| Compound | Case | Functional | Remark | Result |
|---|---|---|---|---|
| a-In-Ga-O (cation ratio In:Ga = 1:2) | In atom (with a share of the trapped electrons; neighbours O at 2.17, 2.23, 2.32 and 2.55 Å; nearest metal In at 2.86 Å; 4.03 Å from the defect) at an O vacancy holding one H (charge -1; as H on metal; the missing O was bonded to 3 Ga; nearest metals Ga at 1.9 Å, Ga at 2.1 Å, Ga at 2.4 Å, Ga at 2.7 Å and Ga at 3.4 Å) | DFT (r2SCAN) | not checked against measurements; a learned potential made the glass; it may ionize in a larger cell; metals trap two of the electrons, and in HSE06 such forms are almost never as stable as charge +1; without the cell's charged background, about 0.2 eV higher per unit of positive charge; with the core hole its sign may differ | initial-state indium 1s core-electron binding energy minus its mean value in the film without defects 0.26 eV; initial-state chemical shift of the In 1s XPS binding energy from the same atom's defect-free value -0.27 eV |
| amorphous InGaZnO4 | In atom (bonded to 5 O; 3.68 Å from the defect) at an O vacancy with one H 3.5 Å away (charge -1; as H on metal; the missing O was bonded to 3 In and 1 Ga; the metals nearest to the vacant site are In at 1.6 Å, In at 1.8 Å, In at 2.2 Å, Zn at 3.5 Å and Ga at 3.6 Å) | DFT (r2SCAN) | not checked against measurements; a learned potential made the glass; metals trap two of the electrons, and in HSE06 such forms are almost never as stable as charge +1; without the cell's charged background, about 0.2 eV higher per unit of positive charge; with the core hole its sign may differ | initial-state indium 1s core-electron binding energy minus its mean value in the film without defects 0.10 eV; initial-state chemical shift of the In 1s XPS binding energy from the same atom's defect-free value -0.10 eV |
| a-InGaZnO (In:Ga:Zn = 3:2:1) | In atom (bonded to 5 O; to 6 O without the defect; 3.51 Å from the defect) at an O vacancy (charge +2; the missing O was bonded to 2 In and 1 Ga; nearest metals Ga at 2.3 Å, In at 2.5 Å, In at 2.6 Å, Zn at 2.9 Å and In at 3.1 Å) | DFT (r2SCAN) | not checked against measurements; a learned potential made the glass; without the cell's charged background, about 0.2 eV higher per unit of positive charge; with the core hole its sign may differ | initial-state indium 1s core-electron binding energy minus its mean value in the film without defects 0.14 eV; initial-state chemical shift of the In 1s XPS binding energy from the same atom's defect-free value -0.15 eV |
| amorphous In-Ga-Zn oxide (In:Ga:Zn = 4:1:1) | In atom (bonded to 5 O; to 6 O without the defect; 2.51 Å from the defect) at an O vacancy (charge +2; the missing O was bonded to 3 In and 2 Zn; nearest metals In at 2.3 Å, Zn at 2.5 Å, In at 2.5 Å, Zn at 2.5 Å and In at 2.6 Å) | DFT (r2SCAN) | not checked against measurements; a learned potential made the glass; includes a lasting rearrangement of the glass; without the cell's charged background, about 0.2 eV higher per unit of positive charge; with the core hole its sign may differ | initial-state indium 1s core-electron binding energy minus its mean value in the film without defects 0.41 eV; initial-state chemical shift of the In 1s XPS binding energy from the same atom's defect-free value 0.49 eV |
| a-In-Ga-O (cation ratio In:Ga = 1:1) | In atom (with a share of the trapped electrons; neighbours O at 2.07, 2.25, 2.27 and 2.30 Å; nearest metal In at 2.75 Å; 1.87 Å from the defect) at an O vacancy with one H 2.5 Å away (charge -1; as H on metal; the missing O was bonded to 3 In; the metals nearest to the vacant site are In at 1.6 Å, In at 1.9 Å, In at 2.2 Å, Ga at 3.2 Å and In at 3.5 Å) | DFT (r2SCAN) | not checked against measurements; a learned potential made the glass; metals trap two of the electrons, and in HSE06 such forms are almost never as stable as charge +1; without the cell's charged background, about 0.2 eV higher per unit of positive charge; with the core hole its sign may differ | initial-state indium 1s core-electron binding energy minus its mean value in the film without defects 0.46 eV; initial-state chemical shift of the In 1s XPS binding energy from the same atom's defect-free value 0.20 eV |
| a-InGaZnO (In:Ga:Zn = 3:1:2) | In atom (bonded to 6 O; 3.84 Å from the defect) at an O vacancy with one H 2.8 Å away (charge -1; as H on metal; the missing O was bonded to 2 In, 1 Ga and 1 Zn; the metals nearest to the vacant site are In at 1.5 Å, In at 2.1 Å, Zn at 2.2 Å, Ga at 2.2 Å and Ga at 3.4 Å) | DFT (r2SCAN) | not checked against measurements; a learned potential made the glass; metals trap two of the electrons, and in HSE06 such forms are almost never as stable as charge +1; without the cell's charged background, about 0.2 eV higher per unit of positive charge; with the core hole its sign may differ | initial-state indium 1s core-electron binding energy minus its mean value in the film without defects -0.25 eV; initial-state chemical shift of the In 1s XPS binding energy from the same atom's defect-free value 0.07 eV |
| a-In-Ga-O (cation ratio In:Ga = 3:1) | In atom (neighbours O at 1.99, 2.01, 2.08 and 2.13 Å; nearest metal Ga at 3.14 Å; 2.59 Å from the defect) at interstitial H (charge +1; as a hydroxyl; nearest metals Ga at 2.5 Å, In at 2.6 Å, In at 2.9 Å, In at 3.0 Å and In at 3.1 Å) | DFT (r2SCAN) | not checked against measurements; a learned potential made the glass; without the cell's charged background, about 0.2 eV higher per unit of positive charge; with the core hole its sign may differ | initial-state indium 1s core-electron binding energy minus its mean value in the film without defects 0.71 eV; initial-state chemical shift of the In 1s XPS binding energy from the same atom's defect-free value 0.46 eV |
| a-In-Ga-O (cation ratio In:Ga = 1:5) | In atom (bonded to 5 O; to 4 O without the defect; 3.83 Å from the defect) at interstitial H (charge -1; as H on metal; nearest metals Ga at 1.5 Å, In at 2.5 Å, Ga at 2.8 Å, Ga at 2.9 Å and Ga at 3.2 Å) | DFT (r2SCAN) | not checked against measurements; a learned potential made the glass; usually not the lowest form at this charge; without the cell's charged background, about 0.2 eV higher per unit of positive charge; with the core hole its sign may differ | initial-state indium 1s core-electron binding energy minus its mean value in the film without defects 0.08 eV; initial-state chemical shift of the In 1s XPS binding energy from the same atom's defect-free value -0.26 eV |
| a-InGaZnO (In:Ga:Zn = 2:1:2) | In atom (bonded to 5 O; 2.54 Å from the defect) at interstitial H (charge +1; as a hydroxyl; nearest metals Zn at 2.4 Å, Zn at 2.4 Å, In at 2.5 Å, In at 2.6 Å and Ga at 2.7 Å) | DFT (r2SCAN) | not checked against measurements; a learned potential made the glass; without the cell's charged background, about 0.2 eV higher per unit of positive charge; with the core hole its sign may differ | initial-state indium 1s core-electron binding energy minus its mean value in the film without defects -0.34 eV; initial-state chemical shift of the In 1s XPS binding energy from the same atom's defect-free value 0.39 eV |
| a-InGaZnO (In:Ga:Zn = 10:1:1) | In atom (bonded to 5 O; 3.74 Å from the defect) at an O vacancy (charge 0; the missing O was bonded to 4 In; nearest metals In at 1.5 Å, In at 1.9 Å, In at 2.4 Å, In at 2.6 Å and In at 3.7 Å) | DFT (r2SCAN) | not checked against measurements; a learned potential made the glass; includes a lasting rearrangement of the glass; with the core hole its sign may differ | initial-state indium 1s core-electron binding energy minus its mean value in the film without defects 0.08 eV; initial-state chemical shift of the In 1s XPS binding energy from the same atom's defect-free value 0.17 eV |
| amorphous In-Ga-Zn oxide (In:Ga:Zn = 3:1:1) | In atom (neighbours O at 2.06, 2.06, 2.10, 2.13 and 2.33 Å; nearest metal Ga at 3.00 Å), defect-free, quenched sample 5 | DFT (r2SCAN) | not checked against measurements; a learned potential made the glass | initial-state indium 1s core-electron binding energy minus its mean value in the film without defects -0.08 eV |
| a-In-Ga-O (cation ratio In:Ga = 2:1) | In atom (bonded to 5 O and 1 H; to 6 O without the defect; 2.12 Å from the defect) at an O vacancy holding one H (charge +1; as H on metal; the missing O was bonded to 2 In and 2 Ga; nearest metals In at 1.9 Å, Ga at 2.0 Å, In at 2.1 Å, Ga at 2.9 Å and Ga at 3.6 Å) | DFT (r2SCAN) | not checked against measurements; a learned potential made the glass; includes a lasting rearrangement of the glass; without the cell's charged background, about 0.2 eV higher per unit of positive charge; with the core hole its sign may differ | initial-state indium 1s core-electron binding energy minus its mean value in the film without defects -0.07 eV; initial-state chemical shift of the In 1s XPS binding energy from the same atom's defect-free value 0.33 eV |